First-principles data

rev-vdW-DF2//r2SCAN+rVV10 gives pentanenitrile adsorbed on amorphous Al₂O₃ surface bearing 7.2 OH groups per nm² (1.11 nm² periodic slab model) (remark: not checked against measurements; one patch of a glass that a learned potential made; the slab has a lower form) a molecular ΔE_ads (negative for binding) of -1.07 eV. RPBE+D4 predicts that interstitial H at the coincidence interface of Pnma NiSi(010) with two sheets of graphene (one solute in every 1.13 nm², 4:21 surface cells coincident, 12.6° twist, graphene lattice strained by 2.4% and 1%) (remark: the same calculation in r2SCAN missed its lab check; an idealized interface, with no sites tried inside the graphene) has a solute-induced change in the work of separation per solute atom in the Rice-Wang model, solute on the NiSi side after fracture (negative = embrittling) of -0.08 eV. RPBE//r2SCAN+rVV10 gives the reaction SiMe(NMe2)3 → SiMe(NMe2)2* + NMe2* (SiMe(NMe2)3 = tris(dimethylamino)(methyl)silane) on bare (111) face of copper (0.88 nm² periodic slab model) (remark: not checked against measurements) an energy of the adsorbed products relative to the separated reactants, with surface annealing of 2.38 eV. r2SCAN on r2SCAN+rVV10 geometries predicts that a C atom (in a molecule with no bond to the surface; bonded to 2 O and C) of intact adsorbed CF3COOH on α-cristobalite SiO₂(101) surface with 4.9 single silanol groups per nm² (at a coverage of 0.61/nm²) (remark: less sure, as electrons probably drifted into a level that the hole pulls down) has a net Bader charge of the core-ionized carbon atom, core-hole charge included of 0.59 e and a Bader electrons gained by the adsorbate upon core-hole creation (overestimates the charge transfer) of 0.12.